First-principles data

## diamond-cubic Ge in Fd-3m, cubic, Y on a lattice site
DD-RSH-CAM results
remark: this method missed its lab check
maximum stable charge state, q_max: 0.00 e
lowest stable charge state: -1 e

## h-BN in P6_3/mmc, hexagonal, Cl dopant on a N site
HSE results
remark: a further charge may be stable
maximum stable charge state, q_max: 2 e
lowest stable charge state: -2 e

## zinc-blende InP, Mg dopant on an In site
DD-RSH-CAM results
remark: this method missed its lab check
maximum stable charge state, q_max: 0.00 e
lowest stable charge state: -1 e

## rutile TiO2 in P4_2/mnm, tetragonal, Ce dopant on a Ti site
r2SCAN with HSE06 band edges results
remark: a further charge may be stable; not checked against measurements
maximum stable charge state, q_max: 2 e
lowest stable charge state: 0.00 e

## zircon-type HfSiO4, H interstitial
HSE results
remark: a lower state may be missing
maximum stable charge state, q_max: 1 e
lowest stable charge state: -1 e

## 4H-SiC, Ta dopant on a Si site, Wyckoff 2a site, 4-fold coordinated by C, mean neighbour distance 1.88 Å
HSE results
remark: a lower state may be missing; a further charge may be stable
maximum stable charge state, q_max: 1 e

## 3R-MoS2, La dopant on a Mo site
DD-RSH-CAM results
remark: a lower state may be missing; this method missed its lab check
maximum stable charge state, q_max: 0.00 e

## α-Si3N4 in P31c, trigonal, Au dopant on a Si site, 6c site, 4-fold coordinated by nitrogen, average site–N distance 1.74 Å
DD-RSH-CAM results
remark: the carriers may be the host's own; a charge may not be stable; a further charge may be stable
maximum stable charge state, q_max: 3 e

## wurtzite CdSe, Cu interstitial
r2SCAN+rVV10 with HSE06 band edges results
remark: a lower state may be missing
maximum stable charge state, q_max: 1 e
lowest stable charge state: 0.00 e

## HfZrO4 in P-1, triclinic, In dopant on a Hf site, alloy with an ordered atomic arrangement
r2SCAN with HSE06 band edges results
remark: this method missed its lab check
maximum stable charge state, q_max: 1 e
lowest stable charge state: -1 e

## ZrO2 in P42/nmc, interstitial Al
r2SCAN with HSE06 band edges results
remark: a lower state may be missing; a further charge may be stable
maximum stable charge state, q_max: 3 e
lowest stable charge state: 0.00 e

## GeSi3 in P-4m2, Au on Ge's site, an ordered alloy
HSE results
remark: this method missed its lab check
maximum stable charge state, q_max: 1 e
lowest stable charge state: -1 e

## cubic Y2O3, P interstitial
DD-RSH-CAM results
remark: a lower state may be missing; this method missed its lab check
maximum stable charge state, q_max: 5 e
lowest stable charge state: -3 e

## monoclinic As2Se3, Ge dopant on a Se site, 4e position, CN = 2 (As), average neighbour distance 2.43 Å
r2SCAN+rVV10 with HSE06 band edges results
maximum stable charge state, q_max: 2 e
lowest stable charge state: -2 e

## Mn_Mo+V_Te defect complex in free-standing 2H-MoTe2 single layer
HSE results
highest thermodynamically stable charge state: 1 e
most negative stable charge state: -1 e

## zinc-blende CdS in F-43m, B on S's site
DD-RSH-CAM results
remark: a further charge may be stable
maximum stable charge state, q_max: 3 e
lowest stable charge state: -1 e

## 2H-MoSe2, N dopant on a Se site
r2SCAN+rVV10 with HSE06 band edges results
remark: this method missed its lab check
maximum stable charge state, q_max: 0.00 e
lowest stable charge state: -1 e

## c-Si, I on a lattice site
r2SCAN with HSE06 band edges results
maximum stable charge state, q_max: 2 e
lowest stable charge state: 0.00 e

## Si2CN4 in Aea2, orthorhombic, Ge dopant on a C site
r2SCAN with HSE06 band edges results
remark: a further charge may be stable
maximum stable charge state, q_max: 1 e
lowest stable charge state: -2 e

## ZnInGaO4 in R3m, rhombohedral, Ge dopant on an In site
DD-RSH-CAM results
remark: this method missed its lab check
maximum stable charge state, q_max: 1 e
lowest stable charge state: 0.00 e

## InAl7N8 in Cm, interstitial C, an ordered alloy
r2SCAN with HSE06 band edges results
remark: a lower state may be missing
maximum stable charge state, q_max: 4 e
lowest stable charge state: -2 e

## sinoite (Si2ON2), S dopant on a N site
DD-RSH-CAM results
remark: a further charge may be stable; this method missed its lab check
maximum stable charge state, q_max: 1 e
lowest stable charge state: -3 e

## wurtzite AlN in P63mc, interstitial Ta
DD-RSH-CAM results
remark: a lower state may be missing; a further charge may be stable; this method missed its lab check
maximum stable charge state, q_max: 5 e
lowest stable charge state: -1 e

## zinc-blende GeSi in F-43m, interstitial Mn
DD-RSH-CAM results
remark: a lower state may be missing; this method missed its lab check
maximum stable charge state, q_max: 2 e
lowest stable charge state: 0.00 e

## cristobalite-like GeSe2 in I-42d, tetragonal, Si interstitial
r2SCAN+rVV10 with HSE06 band edges results
remark: a lower state may be missing; a further charge may be stable
maximum stable charge state, q_max: 2 e
lowest stable charge state: -2 e

## AlSb in F-43m, interstitial Ni
r2SCAN+rVV10 with HSE06 band edges results
remark: a lower state may be missing
maximum stable charge state, q_max: 1 e

## HfO2 in P42/nmc, As on O's site
HSE results
remark: a further charge may be stable; not checked against measurements
maximum stable charge state, q_max: 7 e
lowest stable charge state: -1 e

## zinc-blende ZnSe in F-43m, cubic, P dopant on a Se site
HSE results
remark: a further charge may be stable; not checked against measurements
maximum stable charge state, q_max: 0.00 e
lowest stable charge state: -1 e

## ZrSiO4 in I41/amd, Mg on Zr's site
r2SCAN with HSE06 band edges results
remark: a further charge may be stable
maximum stable charge state, q_max: 0.00 e
lowest stable charge state: -2 e

## sellaite (MgF2), Cl interstitial
DD-RSH-CAM results
remark: a lower state may be missing; the guest may have taken a host atom's site; a further charge may be stable; the carriers may be the host's own; a charge may not be stable; this method missed its lab check
maximum stable charge state, q_max: 3 e

## B-Ta2O5 in C2/c, Se on O's site, on the 8f site with 2 Ta neighbours at a mean 1.92 Å
r2SCAN with HSE06 band edges results
remark: a further charge may be stable
maximum stable charge state, q_max: 6 e
lowest stable charge state: 0.00 e

## tetragonal GeO2, P interstitial
r2SCAN with HSE06 band edges results
remark: a lower state may be missing
maximum stable charge state, q_max: 5 e
lowest stable charge state: 0.00 e